According to rev-vdW-DF2, Ti(HBr)(NH)Br adsorbed on N/Ti-terminated TiN(100) has a shortest bond from adsorbate Ti to surface N of 1.97 Å, a shortest bond from adsorbate Ti to surface Ti of 2.79 Å, a shortest bond from adsorbate Br to surface Ti of 2.84 Å, a shortest bond from adsorbate N to surface Ti of 2.05 Å, a longest Ti-Br bond length within the adsorbate of 2.60 Å and a Br-H bond length within the adsorbate of 1.54 Å.
According to r2SCAN on HSE06 geometries, a complex of a vacancy on the In sublattice and a vacancy on the O sublattice in InGaZnO4 in P2/m (Ga and Zn ordered in rows, charge 0, spin 1/2, on the In site with 6 O at a mean 2.19 Å and the O site with 3 In and 1 Zn at a mean 2.12 Å, about Cs symmetry, nucleus: Ga with 5 O at 1.87 to 2.17 Å, 4.81 Å from the atom with the most spin, mean of 2 alike) (remark: the isotropic part lacks core polarization; in a test radical the isotropic part was over 25% off the all-electron value) has an isotropic ⁶⁹Ga hyperfine coupling a of -7.75 MHz and an axial ⁶⁹Ga hyperfine coupling b (A∥ = a + 2b) of 0.31 MHz.
At the ωB97M(2)//PBE0-D3(BJ) level, the gas-phase reaction Ge(NMe2)2(OH)2 → Ge(NMe2)2(OH) + OH (remark: not checked against measurements) shows a bond dissociation enthalpy at 298 K of 439.1 kJ/mol.
According to r2SCAN-D4//ωB97X-D3(BJ), the oxidative addition reaction PtCl2(CO) + CH3OH → PtH(CH3O)Cl2(CO) in the gas phase (remark: the same calculation in ωB97M-V missed its lab check on activation energies) has an activation enthalpy at 298 K (from separated reactants, singlet path) of 40.5 kJ/mol.
At the RPBE//rev-vdW-DF2 level, the reaction NH3* + Cl* → NH2* + HCl* on Mo/Si-terminated tetragonal MoSi2(110) (remark: not checked against measurements) shows a reaction energy (each species adsorbed separately) of 1.37 eV.
At the CCSD(T) with measured sublimation enthalpies and rev-vdW-DF2's formation energy of the solid level, the reaction 2 Ru(dmbd)(CO)3(g) + 6 SiH3Cl(g) → Ru2Si3(s) + 3 SiCl2(g) + 6 C2H2(g) + 6 CO(g) + 13 H2(g) (dmbd: 2,3-dimethylbutadiene) shows a reaction enthalpy at 298 K of 17.63 eV.
According to DFT-r2SCAN, P at the Σ9 symmetric tilt grain boundary with [1-10] tilt axis and (221) habit plane in fcc Ir (X_Ir substitutional at the GB, distance to GB plane 0.9 Å, one X atom per 0.89 nm²) (remark: this method missed its lab check; the solute relaxes over 1 Å off that site) has a segregation energy from a substitutional site in bulk Ir (negative if bound) of -1.45 eV.
At the HSE06-D3(BJ)//r2SCAN+rVV10 level, the reaction O-[C4H12NSi]* + HfCl4 → O-HfCl3* + [C4H12NSi]Cl at a full inhibitor layer of bis(dimethylamino)dimethylsilane (bound by SiMe2(NMe2)2 + H* → SiC4H12N* + C2H7N; 1.4 per nm²) on Cu2O(100) with 5.6 bridging OH per nm² (a model of copper's native oxide) (1.43 nm² cell) (remark: not checked against measurements) shows a transition-state energy (relative to the separated reactants) of 0.57 eV, an activation barrier (from the adsorbed state) of 2.27 eV, a reaction energy (from the separated reactants to the adsorbed products) of -1.03 eV and a reaction energy (from the separated reactants to the separated products) of -0.05 eV.
At the BEEF-vdW on rev-vdW-DF2 geometries level, an ordered monolayer of the carboxylic acid C12H24O3 (R-COOH → RCOO* + ½ H2, R = 11-hydroxyundecyl) on bare W(110) (4.72 molecules per nm², 1 per cell) (remark: not checked against measurements) shows a reaction energy per molecule (from the uncoated surface and the gas, negative if favourable) of -2.74 eV and a work function of the uncoated surface of 5.07 eV.
At the r2SCAN with HSE06 band edges level, a vanadium dopant on a Sn site in tetragonal rutile SnO2 (remark: such peaks were too low in GaN; this method missed its lab check on levels) shows an emission peak if radiative (hole capture at charge 0) of 0.99 eV.
According to DFT-r2SCAN, a regular O atom near the interface of amorphous Al2O3 on amorphous InGa3Zn2O8 (1.2 Å into the amorphous Al2O3 from interface 2, total charge +1, reaction: O-H → H on another O, sought towards the channel's middle) (remark: one path at one site in one model; the products have a lower arrangement; only H's modes are counted; not checked against measurements) has a zero-point correction to the forward barrier (with hydrogen) of -0.134 eV, a zero-point correction to the forward barrier (with deuterium) of -0.094 eV, a zero-point correction to the reverse barrier (with hydrogen) of -0.125 eV, a zero-point correction to the reverse barrier (with deuterium) of -0.089 eV, a zero-point correction to the reaction energy (with hydrogen) of -0.008 eV and a zero-point correction to the reaction energy (with deuterium) of -0.006 eV.
According to rev-vdW-DF2//r2SCAN+rVV10, Si(OEt)4 adsorbed on Si0.5Ge0.5(100)-(2×1), with one H on each dimer atom (adsorbed as the whole molecule, 0.82 per square nanometre) (remark: not checked against measurements; one random arrangement of the alloy) has an adsorption energy (negative if bound) of -0.54 eV.
According to ωB97M-V/SMD//B3LYP-D4, the combined attack of HF and H3O⁺ on a SiH2(GeH3)-GeH3 cluster representing SiGe with Si–Ge bond rupture in aqueous medium (3 extra explicit H2O, [preassociated etchant] = 1 M, direct route, no adduct) (remark: this method missed its lab check; the change with temperature is unreliable; ωB97M-V's barriers for Ge and SiGe are far above those from measured etch rates) has a Gibbs energy barrier at 80 °C (largest rise from the reactants or any minimum reached first) of 135.1 kJ/mol and a log10 of the Eyring rate per bond in s⁻¹ (80 °C, 1 mol/L of preassociated etchant) of -7.1.
According to HSE06 on r2SCAN geometries, an O atom (neighbours Zn at 1.85 Å (which has 4 O), Zn at 1.93 Å (4 O), In at 2.12 Å (6 O); 2.59 Å from the defect) at interstitial H (charge 0; as H on metal; nearest metals Zn at 1.7 Å, In at 1.9 Å, In at 3.4 Å, In at 3.5 Å and Zn at 3.6 Å) in amorphous In-Ga-Zn-O (In:Ga:Zn = 3:1:1) (remark: a learned potential made the glass; the structure isn't a minimum in HSE06; this form is never the stable one in HSE06) has a net s spin on the atom (in its PAW sphere) of 0.004 electrons and a net p spin on the atom (in its PAW sphere) of 0.122 electrons.
According to rev-vdW-DF2, TiCp adsorbed on Si-terminated C49-TiSi2(021) (axes a < c < b) has a shortest bond from adsorbate Ti to surface Si of 2.52 Å, a shortest bond from adsorbate Ti to surface Ti of 2.92 Å, a longest Ti-C bond length within the adsorbate of 2.38 Å and a longest C-C bond length within the adsorbate of 1.43 Å.
According to B2GP-PLYP-D3(BJ)//ωB97X-D3(BJ), the gas-phase dissociative ionization e⁻ + TiCp2Cl → TiCp2 + Cl⁺ + 2 e⁻ (remark: not checked against measurements) has a thermochemical threshold energy at 0 K of 17.30 eV.
According to a mean-field microkinetic model on r2SCAN+rVV10//rev-vdW-DF2 (worse than guessing on published processes), thermal ALD of Mo on Mo(110) from MoI4, then CH3CH2I, then H2 (doses: 10 Pa for 2 s then 100 Pa for 10 s then 100 Pa for 10 s, with 5 s purges) (remark: this model missed its lab check; unlimited, CVD-like growth from an endless supply of gas) has a net Mo growth per cycle (400 °C) of 1.4 atoms/nm².
At the scalar-relativistic CCSD(T) level, an isolated pair of neutral He and O atoms (lowest electronic state found, relative to the separate atoms) (remark: not checked against measurements) shows an interaction energy (0.25 Å apart) of 275.3 eV, an interaction energy (0.3 Å apart) of 178.6 eV, an interaction energy (0.35 Å apart) of 118.1 eV, an interaction energy (0.4 Å apart) of 79.10 eV, an interaction energy (0.45 Å apart) of 53.53 eV and an interaction energy (0.5 Å apart) of 36.55 eV.
According to PBE0-D3(BJ) on r2SCAN+rVV10 geometries, the reaction Si-OH + HCl → Si-Cl + H2O of one molecule with one Si-OH bond in a-SiO2 with OH:Si = 1:6 (Si36O75H6 cell) (r(Si–O) = 1.61 Å, θ(Si–O–H) = 125°, one bond selected for low E_TS, attacked Si CN = 4 (O), leaving O CN = 1 (H) + 1 (Si)) (remark: the glass is a bond-switching model) has a calculated gap of the cell at Γ (before the molecule comes) of 8.26 eV, a calculated gap of the cell at Γ (with the molecule beside it, before it reacts) of 7.74 eV and a calculated gap of the cell at Γ (in the product) of 8.11 eV.
At the DFT (LDA) level, polar orthorhombic (Pca21) Hf0.5Zr0.5O2 with Al on 6.25% of the cation sites, Gd on 6.25% of the cation sites and compensating vacancies on 3.12% of the O sites (stress-free, one quasi-random Hf14Zr14Al2Gd2O62 cell, single domain, axis 1 the long one and 3 along the polarization as counted from fluorite) (remark: not checked against measurements) shows an elastic constant C44 of 40 GPa, an elastic constant C55 of 47 GPa and an elastic constant C66 of 88 GPa.
At the DFT-HSE06 level, interstitial F next to interstitial H in monoclinic HfO2 in P21/c (charge -1, spin 1/2, about C1 symmetry, nucleus: Hf with 7 O at 2.08 to 2.27 Å and 1 H at 2.42 Å, with the most spin) (remark: this charge is never the stable one) shows a net spin on the atom (in its Voronoi cell) of 0.328 electrons, a net s spin on the atom (in its PAW sphere) of 0.002 electrons, a net p spin on the atom (in its PAW sphere) of 0.003 electrons and a net d spin on the atom (in its PAW sphere) of 0.295 electrons.
According to r2SCAN-D4//ωB97X-D3(BJ), the electron-induced cleavage of a free Co(CO)(NO)(N2) molecule into neutral Co(CO)(NO), the N2⁺ fragment ion and 2 outgoing electrons (remark: not checked against measurements) has a thermochemical threshold energy at 0 K of 16.53 eV.
According to DFT (LDA), Ba-doped monoclinic Hf0.75Zr0.25O2 (P21/c) with Ba on 3.12% of cation sites and charge-compensating vacancies on 1.56% of O sites (fully relaxed, single Hf23Zr8BaO63 SQS) (remark: not checked against measurements) has a mean optical permittivity of 5.06.
At the harmonic transition-state theory on RPBE//rev-vdW-DF2 level, the formation of CH3C(C)CH* and CH3CC* from CH3C(C)CHC(C)CH3* on ruthenium (0001) precovered with CN at an areal density of 2.0 × 10¹⁴ cm⁻² (simulation cell of 1.02 nm² in the surface plane) shows a log10 of the forward rate constant in s⁻¹ (200 °C) of -1.1, a log10 of the forward rate constant in s⁻¹ (300 °C) of 1.5, a log10 of the forward rate constant in s⁻¹ (400 °C) of 3.3 and a log10 of the backward rate constant in s⁻¹ (300 °C, per site at unit coverages) of 3.3.
At the B2GP-PLYP-D3(BJ)//ωB97X-D3(BJ) level, NH2⁻ formation from MoF3(NH2) by gas-phase DEA with loss of neutral MoF3 (remark: not checked against measurements) shows a thermochemical threshold energy at 0 K of 2.28 eV.
According to DD-RSH-CAM, a substitutional Fe atom in Si (remark: a further charge may be stable; this method missed its lab check) has a highest stable charge of 0.00 e and a lowest stable charge of -1 e.
According to harmonic transition-state theory on rev-vdW-DF2, the formation of adsorbed cyclopentadiene and H* from cyclo[CH2CH2CHCHCH]* on Pt(111) (remark: this method missed its lab check on barriers) has a log10 of the forward rate constant in s⁻¹ (200 °C) of 7.0, a log10 of the forward rate constant in s⁻¹ (300 °C) of 8.0, a log10 of the forward rate constant in s⁻¹ (400 °C) of 8.8 and a log10 of the backward rate constant in s⁻¹ (300 °C, per site at unit coverages) of 5.1.
At the scalar-relativistic LDA level, an isolated pair of neutral Co and Au atoms (lowest electronic state found, spin-unrestricted) (remark: unlike r2SCAN's) shows a net number of unpaired spins (1 Å apart) of 0.00, a net number of unpaired spins (1.1 Å apart) of 0.00 and a net number of unpaired spins (1.2 Å apart) of 2.
At the transition-state theory on RPBE//r2SCAN+rVV10 level, the reaction O-Si(nPr)(OMe)2* + H → O-Si(nPr)(OMe)* + MeOH (ligand's removal by a hydrogen atom; following O-H* + Si(nPr)(OMe)3 → O-Si(nPr)(OMe)2* + MeOH; the grafted Si is bonded to one O of the surface) on SiO2(101) surface (α-cristobalite) bearing 4.9 OH/nm² as single silanols (1.63 nm² slab cell) (remark: not checked against measurements) shows a log10 of the rate of crossing the barrier in s⁻¹ (from the gas at 1 Torr, per free site, 100 °C) of -10.0, a log10 of the rate of crossing the barrier in s⁻¹ (from the gas at 1 Torr, per free site, 200 °C) of -6.8, a log10 of the rate of crossing the barrier in s⁻¹ (from the gas at 1 Torr, per free site, 300 °C) of -4.7 and a log10 of the rate of crossing the barrier in s⁻¹ (from the gas at 1 Torr, per free site, 400 °C) of -3.3.
At the DFT-PBEsol level, a substitutional S atom in Ag (remark: this method missed its lab check) shows a change in formation energy at a hydrostatic volume change of -1.5% of 11 meV, a change in formation energy at a hydrostatic volume change of +1.5% of -11 meV, a change in formation energy at -2% biaxial strain in the (111) plane of 17 meV, a change in formation energy at +2% biaxial strain in the (111) plane of -1 meV, a change in formation energy at -1% strain under uniaxial stress along [100] of 0 meV and a change in formation energy at +1% strain under uniaxial stress along [100] of -3 meV.
At the r2SCAN+rVV10//rev-vdW-DF2 level, the reaction SiCl3N(C(CH3)(NCH(CH3)2))(CH(CH3)2)* → SiCl2N(C(CH3)(NCH(CH3)2))(CH(CH3)2)* + Cl* on Ni/Si-terminated NiSi(111) (remark: not checked against measurements; a lower, chelated state may have been missed) shows a reaction energy (each species adsorbed separately) of -1.78 eV.
At the r2SCAN + spin-orbit coupling level, LuRh4B4 in P42/nmc (r2SCAN structure) shows a product ρλ of resistivity and mean free path (constant mean free path, along a) of 13.9 ×10⁻¹⁶ Ω m², a product ρλ of resistivity and mean free path (constant mean free path, along c) of 15.8 ×10⁻¹⁶ Ω m² and a product ρλ of resistivity and mean free path (constant mean free path, from the conductivity's mean over directions) of 14.4 ×10⁻¹⁶ Ω m².